Computed values

crystal, symmetry, system, method, remark, result
P1 Re1 Ru1, Pnma, -, r²SCAN, -, ρ 13.33 g/cm^3; energy of cohesion 6.09 eV/atom; N(E_F) 0.18 per eV per atom
BaHf6N9, P2/m, (001) surface, r²SCAN, perhaps lowered by a distortion, γ_surf 0.9 J/m²
Co1 Cs1 Ga4 Sb2, P4/mmm, -, r²SCAN, -, volume per atom 24 Å³/atom
Li3SbTe3, P213, -, HSE06, -, calculated band-gap energy 1.8 eV